Within r2SCAN+rVV10//rev-vdW-DF2, the reaction 1/4 TiSi2(s) + SiH3Cl(g) → 3/2 Si(s) + 1/4 TiCl4(g) + 3/2 H2(g) (remark: this method missed its lab check, putting depositions too far uphill) is found to have an E_elec(products) − E_elec(reactants) of -0.23 eV, a reaction Gibbs energy at 200 °C with all gaseous species at partial pressures of 1 bar of -0.58 eV, a reaction Gibbs energy at 300 °C with all gaseous species at partial pressures of 1 bar of -0.64 eV and a reaction Gibbs energy at 400 °C with all gaseous species at partial pressures of 1 bar of -0.70 eV.

A struck Si lattice atom in silicon (Si) [Fd-3m] (144-atom simulation box at 0 K, one trajectory at recoil energy 20.6 eV, 4 bonded Si neighbours, knock-on along [-0.17 -0.23 1] at 39° to the direction towards one of them, Si atom 1.8 Å forward along the recoil axis and 1.5 Å off it) was studied in r2SCAN molecular dynamics, where its recoil atom displacement after 3.81 fs equals 0.45 angstrom, its recoil atom displacement after 4.79 fs equals 0.56 angstrom, its recoil atom displacement after 7.89 fs equals 0.89 angstrom, its recoil atom displacement after 11.34 fs equals 1.22 angstrom, its recoil atom displacement after 16.41 fs equals 1.65 angstrom and its recoil atom displacement after 24.32 fs equals 2.30 angstrom.